PET-OMAD-S (machine-learned potential) gives BaPd₂Au (R3̄m) (remark: without LO-TO splitting) a highest-frequency Γ mode without LO–TO splitting of 180 cm-1. MACE-MPA-0 (machine-learned potential) gives AgCu₂SbTe₄ (I4̄2m) ((110) plane strained biaxially by +1.5%, remaining dimensions unchanged) (remark: without LO-TO splitting) a highest-frequency Γ mode without LO–TO splitting of 146 cm-1. r2SCAN+SOC predicts that NiAl₂ (Cmcm) has a calculated bandgap of 0.0 eV. PBEsol predicts that Mg4ZnS3Se2 (R3m) (+0.5% biaxial strain in the (0001) plane) (remark: without LO-TO splitting) has a highest-frequency Γ mode without LO–TO splitting of 390 cm-1. PBEsol predicts that MgBeZn2Te4 (R3m) has a static relative permittivity of 10. r²SCAN predicts that Al₆WO₁₂ (R3̄) has a static relative permittivity of 21. r2SCAN+rVV10+SOC gives NaLi₂Zr₃Rh₃Sn₃ (Imm2) a calculated minimum direct energy gap of 1.476 eV. HSE06 predicts that Sc₄Cu₃ (R3̄m) has a calculated bandgap of 0.0 eV. r²SCAN gives Ti₄NbCo₃ (P4/mmm) (remark: doubtful: the cells may be in different spin or electronic states, so their differences needn't come from the stated change) a D_calc of 6.644 g cm⁻³, an average nearest-neighbor distance ⟨dNN⟩ of 2.620 Å, a lattice constant a of 2.986 Å, a lattice parameter c of 12.93 Å and a mean bond length between the Nb site and its 8 nearest neighbours of 2.896 Å. PBEsol gives ordered Ga₀.₅Al₀.₅As₀.₂₅Sb₀.₇₅ (R3m) a lowest zone-centre optic mode frequency (negative when imaginary) of 37.93 cm-1. When unstrained SiC (phase not stated) is measured, the refractive index is 2.68 (average index). HSE06+BSE gives 8H-silicon carbide (+1.5% strain applied along the [0001] axis) a refractive index at 589 nm including excitonic effects of 2.734. HSE06 predicts that Cs₂MgI₄ (I4/mmm) has a calculated bandgap of 3.5 eV.